Sn2Ge2RuP4 (No. 1); LAK; calculated energy band gap: 1.09 eV
Pd-Au-In compound Pd2AuIn4 (No. 12); DFT-PBEsol; calculated energy band gap: 0.00 eV
magnesium zinc cadmium sulfide (Mg4ZnCdS6) (No. 12), at 5 GPa; DFT-HSE06; calculated energy band gap: 2.72 eV
LaRu2SiAs (No. 107), -1% biaxial strain in the (001) plane; HISS; calculated energy band gap: 0.00 eV
Ba4SeTe3 (Cmmm), +1.6% biaxial strain in the (001) plane; DFT-HSE06; calculated energy band gap: 2.36 eV
Ca2SeF2 (No. 139); vdW-DF-cx; calculated energy band gap: 2.83 eV
Hf3SSe2Te3 (P3m1), -1.5% biaxial strain in the (0001) plane; MS-B86bl; calculated energy band gap: 0.00 eV
Heusler HfPd2Sn (Fm-3m), -1.6% biaxial strain in the (001) plane; DFT-r2SCAN; calculated energy band gap: 0.00 eV
cesium lithium iridium oxide (Cs2LiIrO6) (No. 225); DFT-HSE06; calculated energy band gap: 1.42 eV
2H-gallium(II) sulfide, -1.5% uniaxial strain along [0001]; r2SCAN50; calculated energy band gap: 4.49 eV [measured: unstrained GaS (P63/mmc): band gap 2.5 eV]
Mg4S2SeTe (No. 8); PBEsol+D3(BJ); calculated energy band gap: 2.09 eV
RuNi2Ge3 (P4/mmm); HISS; calculated energy band gap: 0.00 eV
europium gold germanide (EuAuGe) (No. 187); optB86b-vdW+U; calculated energy band gap: 0.00 eV
lead cadmium tin telluride (Pb2CdSnTe4) (No. 99), -2.4% biaxial strain in the (110) plane; DFT-HSE06; calculated energy band gap: 0.00 eV
Cu-Sn compound Cu2Sn3 (No. 164); r2SCAN+SOC; calculated energy band gap: 0.00 eV
tungstenite (tungsten disulfide) (No. 194), +3% uniaxial strain along [11-20], other dimensions held; HSE06+D3(BJ); calculated energy band gap: 1.34 eV [measured: unstrained WS2 (2H, P63/mmc): band gap 1.4 eV (bulk, indirect)]
AgInAt4 (No. 82), -0.8% biaxial strain in the (001) plane; DFT-r2SCAN; calculated energy band gap: 1.64 eV
bismuth vanadate (No. 88), on the lattice of InVO4; DFT-HSE06; calculated energy band gap: 2.69 eV
Mo2O2IBr3 (No. 1); HISS; calculated energy band gap: 0.00 eV
nickel(II) telluride (No. 166), -2% uniaxial strain along [1-100]; DFT (LDA); calculated energy band gap: 0.00 eV
MgSiSb2 (Pna21); r2SCANh; calculated energy band gap: 1.43 eV
magnesium mercury zinc selenide (Mg2HgZn5Se8) (No. 156), +3% uniaxial strain along [11-20], other dimensions held; DFT-HSE06; calculated energy band gap: 1.41 eV
SiGe3O8 (P-4); r2SCAN50; calculated energy band gap: 10.10 eV
indium gallium arsenide (InGa2As3) (No. 21); AM05 (remark: doubtful: the gap is so narrow that the bands may be crossed or inverted); calculated energy band gap: 0.02 eV
La-Au-Al compound LaAuAl (No. 189); DFT-HSE06; calculated energy band gap: 0.00 eV
indium aluminum nitride (In2AlN3) (No. 119), +1.5% biaxial strain in the (001) plane; AM05; calculated energy band gap: 0.52 eV
TiNbAl (P63/mmc); HISS; calculated energy band gap: 0.00 eV
Ga3AlP2Sb2 (No. 156), +2% uniaxial strain along [11-20], other dimensions held; optPBE-vdW; calculated energy band gap: 0.00 eV
aluminum thiophosphate (No. 82), -3% biaxial strain in the (001) plane, other dimensions held; AM05; calculated energy band gap: 2.18 eV
indium aluminum arsenide (In2Al3As5) (No. 119); rVV10; calculated energy band gap: 0.33 eV
Ta4MoW5 (P4/mmm); LDA (VWN); calculated energy band gap: 0.00 eV
Al4Sb3As (R-3m), at 6 GPa; HSEsol; calculated energy band gap: 0.00 eV